DFT results

amorphous oxide of Ga and Zn in the atomic ratio 5:1, O atom (bonded to 2 Ga and 1 Zn; 3.85 Å from the defect) at interstitial H (charge +1; as a hydroxyl; nearest metals Ga at 2.3 Å, Zn at 2.4 Å, Zn at 2.8 Å, Ga at 3.0 Å and Ga at 3.3 Å) / HSE06 on r2SCAN geometries (remark: such values missed their lab check; a learned potential made the glass) / ¹⁷O QCC (C_Q): 6.79 MHz
a-In–Ga–Zn–O with cation ratio In:Ga:Zn = 1:4:1, O atom (bonded to 2 Ga and 1 Zn; 3.44 Å from the defect) at an O vacancy (charge +2; the missing O was bonded to 3 Ga; nearest metals Ga at 1.6 Å, Ga at 2.3 Å, Ga at 3.0 Å, Ga at 3.2 Å and Ga at 3.3 Å) / HSE06 on r2SCAN geometries (remark: such values missed their lab check; a learned potential made the glass; includes a lasting rearrangement of the glass) / ¹⁷O QCC (C_Q): 6.38 MHz
a-In–Ga–Zn–O with cation ratio In:Ga:Zn = 4:1:1, O atom (bonded to 3 In and 1 Ga; to 3 In without the defect; 3.83 Å from the defect) at interstitial H (charge -1; as a hydroxyl; nearest metals In at 2.5 Å, In at 2.7 Å, In at 2.8 Å, In at 3.2 Å and In at 3.3 Å) / r²SCAN (remark: such values missed their lab check; a learned potential made the glass; metals trap two of the electrons, and in HSE06 such forms are almost never as stable as charge +1; includes a lasting rearrangement of the glass) / ¹⁷O QCC (C_Q): 2.86 MHz / asymmetry parameter of the nuclear quadrupole interaction: 0.54
reduced-density amorphous InGaZnO₄ (ρ = 5.24 g cm⁻³), O atom (bonded to 2 Ga and 1 Zn; 2.86 Å from the defect) at an O vacancy with one H 2.4 Å away (charge -1; as H on metal; the missing O was bonded to 1 Ga and 2 Zn; the metals nearest to the vacant site are Zn at 1.5 Å, Ga at 1.6 Å, Zn at 1.6 Å, Zn at 3.5 Å and Ga at 3.6 Å) / LAK on r2SCAN geometries (remark: such values missed their lab check; a learned potential made the glass; metals trap two of the electrons, and in HSE06 such forms are almost never as stable as charge +1) / ¹⁷O QCC (C_Q): 4.54 MHz
a-In–Ga–Zn–O with cation ratio In:Ga:Zn = 2:1:3, O atom (bonded to 2 In and 2 Zn; 2.67 Å from the defect) at interstitial H (charge +1; as a hydroxyl; nearest metals Zn at 2.4 Å, Zn at 2.4 Å, In at 2.5 Å, In at 2.6 Å and In at 2.7 Å) / HSE06 on r2SCAN geometries (remark: such values missed their lab check; a learned potential made the glass) / ¹⁷O QCC (C_Q): 2.29 MHz
amorphous oxide of Ga and Zn in the atomic ratio 2:1, O atom (bonded to 2 Ga and 1 Zn; 3.51 Å from the defect) at interstitial H (charge -1; as a hydroxyl; nearest metals Ga at 2.5 Å, Ga at 2.5 Å, Ga at 2.6 Å, Ga at 3.0 Å and Ga at 3.1 Å) / LAK on r2SCAN geometries (remark: such values missed their lab check; a learned potential made the glass; metals trap two of the electrons; includes a lasting rearrangement of the glass) / ¹⁷O QCC (C_Q): 5.62 MHz
amorphous In-Zn oxide (In:Zn = 1:2), O atom (bonded to 1 In and 3 Zn; 3.31 Å from the defect) at interstitial H (charge -1; as a hydroxyl; nearest metals Zn at 2.3 Å, Zn at 2.5 Å, In at 2.6 Å, In at 2.6 Å and In at 2.8 Å) / LAK on r2SCAN geometries (remark: such values missed their lab check; a learned potential made the glass; it may ionize in a larger cell; metals trap two of the electrons, and in HSE06 such forms are almost never as stable as charge +1; includes a lasting rearrangement of the glass) / ¹⁷O QCC (C_Q): 1.46 MHz
amorphous oxide of Ga and Zn in the atomic ratio 1:1, O atom (bonded to 3 Zn; 2.51 Å from the defect) at an O vacancy holding one H (charge -1; as H on metal; the missing O was bonded to 2 Ga and 1 Zn; nearest metals Ga at 1.7 Å, Ga at 2.0 Å, Zn at 2.2 Å, Ga at 3.6 Å and Ga at 3.6 Å) / HSE06 on r2SCAN geometries (remark: such values missed their lab check; a learned potential made the glass; metals trap two of the electrons) / ¹⁷O QCC (C_Q): 3.70 MHz
a-In–Ga–Zn–O with cation ratio In:Ga:Zn = 1:2:1, O atom (bonded to 4 In; 3.43 Å from the defect) at interstitial H (charge +1; as a hydroxyl; nearest metals Zn at 2.4 Å, Ga at 2.4 Å, In at 2.6 Å, In at 2.6 Å and In at 2.7 Å) / r²SCAN (remark: such values missed their lab check; a learned potential made the glass) / ¹⁷O QCC (C_Q): -2.21 MHz / asymmetry parameter of the nuclear quadrupole interaction: 0.22
amorphous oxide of In and Zn in the atomic ratio 1:3, O atom (bonded to 2 In and 2 Zn; 3.18 Å from the defect) at two interstitial H from a split H2 (charge 0; as one H on metal and a hydroxyl; the metals nearest to either H are Zn at 1.6 Å, Zn at 2.3 Å, Zn at 2.4 Å, Zn at 2.4 Å and Zn at 2.6 Å) / LAK on r2SCAN geometries (remark: such values missed their lab check; a learned potential made the glass) / ¹⁷O QCC (C_Q): -2.05 MHz
amorphous oxide of In and Ga in the atomic ratio 3:1, O atom (bonded to 4 In; 2.75 Å from the defect) at an O vacancy with one H 2.3 Å away (charge -1; as H on metal; the missing O was bonded to 3 In; the metals nearest to the vacant site are In at 1.3 Å, In at 2.0 Å, In at 2.5 Å, In at 3.7 Å and In at 3.8 Å) / LAK on r2SCAN geometries (remark: such values missed their lab check; a learned potential made the glass; the structure isn't a minimum in HSE06; it may ionize in a larger cell; metals trap two of the electrons, and in HSE06 such forms are almost never as stable as charge +1) / ¹⁷O QCC (C_Q): -1.46 MHz
a-In–Ga–Zn–O with cation ratio In:Ga:Zn = 2:1:2, O atom (bonded to 2 Ga and 1 Zn at 1.80 to 2.00 Å), melt-quench model no. 6, without defects / HSE06 on r2SCAN geometries (remark: such values missed their lab check; a learned potential made the glass) / ¹⁷O QCC (C_Q): 6.96 MHz
amorphous oxide of In and Ga in the atomic ratio 1:1, O atom (bonded to 1 In and 2 Ga; 2.66 Å from the defect) at an O vacancy holding one H (charge +1; as H on metal; the missing O was bonded to 2 In and 2 Ga; nearest metals Ga at 1.6 Å, In at 2.2 Å, In at 2.3 Å, Ga at 2.6 Å and Ga at 3.6 Å) / r²SCAN (remark: such values missed their lab check; a learned potential made the glass) / ¹⁷O QCC (C_Q): 5.72 MHz / asymmetry parameter of the nuclear quadrupole interaction: 0.29
amorphous oxide of Ga and Zn in the atomic ratio 1:2, O atom (bonded to 1 Ga and 2 Zn; 2.57 Å from the defect) at an O vacancy (charge +2; the missing O was bonded to 2 Ga and 2 Zn; nearest metals Zn at 2.1 Å, Ga at 2.5 Å, Ga at 2.6 Å, Ga at 2.6 Å and Zn at 2.7 Å) / LAK on r2SCAN geometries (remark: such values missed their lab check; a learned potential made the glass) / ¹⁷O QCC (C_Q): 4.72 MHz
amorphous In-Ga-Zn oxide (In:Ga:Zn = 3:2:1), O atom (bonded to 3 In and 1 Zn; 2.90 Å from the defect) at an O vacancy holding one H (charge +1; as H on metal; the missing O was bonded to 2 In, 1 Ga and 1 Zn; nearest metals Ga at 1.9 Å, Zn at 2.1 Å, In at 2.3 Å, In at 2.7 Å and In at 3.2 Å) / r²SCAN (remark: such values missed their lab check; a learned potential made the glass; the sign means little, as η is near 1) / ¹⁷O QCC (C_Q): 2.06 MHz / asymmetry parameter of the nuclear quadrupole interaction: 0.98
amorphous In₂O₃ (a-In₂O₃), O atom (bonded to 4 In; 2.94 Å from the defect) at an O vacancy (charge +2; the missing O was bonded to 3 In; nearest metals In at 2.1 Å, In at 2.2 Å, In at 2.4 Å, In at 2.8 Å and In at 3.3 Å) / r²SCAN (remark: such values missed their lab check; a learned potential made the glass) / ¹⁷O QCC (C_Q): 2.73 MHz / asymmetry parameter of the nuclear quadrupole interaction: 0.20
amorphous oxide of In and Ga in the atomic ratio 2:1, O atom (bonded to 2 In and 2 Ga; 3.90 Å from the defect) at an O vacancy holding one H (charge -1; as H on metal; the missing O was bonded to 1 In and 2 Ga; nearest metals In at 1.7 Å, Ga at 1.9 Å, Ga at 2.4 Å, In at 3.2 Å and Ga at 3.4 Å) / HSE06 on r2SCAN geometries (remark: such values missed their lab check; a learned potential made the glass; it may ionize in a larger cell; metals trap two of the electrons, and in HSE06 such forms are almost never as stable as charge +1) / ¹⁷O QCC (C_Q): 3.96 MHz
amorphous oxide of In and Zn in the atomic ratio 1:1, O atom (bonded to 3 In and 1 Zn; 2.87 Å from the defect) at an O vacancy holding one H (charge -1; as H on metal; the missing O was bonded to 3 In; nearest metals In at 2.1 Å, In at 2.2 Å, In at 2.3 Å, Zn at 3.1 Å and Zn at 3.2 Å) / HSE06 on r2SCAN geometries (remark: such values missed their lab check; a learned potential made the glass; it may ionize in a larger cell; metals trap two of the electrons, and in HSE06 such forms are almost never as stable as charge +1; the sign means little, as η is near 1) / ¹⁷O QCC (C_Q): -2.21 MHz
a-In–Ga–Zn–O with cation ratio In:Ga:Zn = 2:3:1, O atom (bonded to 1 In and 2 Ga; 2.79 Å from the defect) at an O vacancy with one H 2.1 Å away (charge -1; as H on metal; the missing O was bonded to 1 In and 2 Ga; the metals nearest to the vacant site are Ga at 1.6 Å, Ga at 1.6 Å, In at 2.3 Å, Ga at 3.5 Å and Ga at 3.8 Å) / LAK on r2SCAN geometries (remark: such values missed their lab check; a learned potential made the glass; metals trap two of the electrons, and in HSE06 such forms are almost never as stable as charge +1) / ¹⁷O QCC (C_Q): 4.85 MHz
a-In–Ga–Zn–O with cation ratio In:Ga:Zn = 5:1:6, O atom (bonded to 2 In and 2 Zn; 3.21 Å from the defect) at an O vacancy (charge 0; the missing O was bonded to 3 In and 1 Zn; nearest metals Zn at 1.6 Å, In at 2.1 Å, In at 2.3 Å, In at 2.8 Å and In at 2.9 Å) / HSE06 on r2SCAN geometries (remark: such values missed their lab check; a learned potential made the glass; the sign means little, as η is near 1) / ¹⁷O QCC (C_Q): -2.71 MHz
amorphous oxide of In and Zn in the atomic ratio 1:5, O atom (bonded to 4 Zn at 1.88 to 1.99 Å), melt-quench model no. 5, without defects / r²SCAN (remark: such values missed their lab check; a learned potential made the glass) / ¹⁷O QCC (C_Q): -1.61 MHz / asymmetry parameter of the nuclear quadrupole interaction: 0.59
amorphous oxide of In and Ga in the atomic ratio 1:2, O atom (bonded to 1 In and 2 Ga at 1.85 to 2.13 Å) (the 3rd highest in coupling of 3 such), melt-quench model no. 8, without defects / HSE06 on r2SCAN geometries (remark: such values missed their lab check; a learned potential made the glass; the sign means little, as η is near 1) / ¹⁷O QCC (C_Q): 4.80 MHz
amorphous In-Ga-Zn oxide (In:Ga:Zn = 1:3:6), O atom (bonded to 1 Ga and 3 Zn; 3.27 Å from the defect) at an O vacancy holding two H (charge +2; as one H on metal and a hydroxyl; the missing O was bonded to 4 Zn; nearest metals Zn at 1.8 Å, Zn at 2.1 Å, Zn at 2.7 Å, Zn at 2.9 Å and Ga at 3.5 Å) / LAK on r2SCAN geometries (remark: such values missed their lab check; a learned potential made the glass) / ¹⁷O QCC (C_Q): 1.46 MHz
a-In–Ga–Zn–O with cation ratio In:Ga:Zn = 5:1:3, O atom (bonded to 4 In; 2.62 Å from the defect) at an O vacancy (charge +2; the missing O was bonded to 3 In and 1 Zn; nearest metals Zn at 2.2 Å, In at 2.4 Å, In at 2.5 Å, In at 2.6 Å and In at 3.0 Å) / LAK on r2SCAN geometries (remark: such values missed their lab check; a learned potential made the glass) / ¹⁷O QCC (C_Q): 3.03 MHz